crystal; space group; method; average interband dielectric loss factor ε″ over the 800–2500 nm band
Y8CSe3S4; R-3m; r²SCAN; 22
HfMn5Ti4; #123; r²SCAN; 39
Ti3Zn4; #148; r²SCAN; 33
CoNi2Ti3; #123; r²SCAN; 30
Au6BaSi2; #123; r²SCAN; 19
NbTi2Zn3; #123; r²SCAN; 25
Sc2Ga2Sn; P4/mbm; r²SCAN; 43
HfIrY; #62; r²SCAN; 28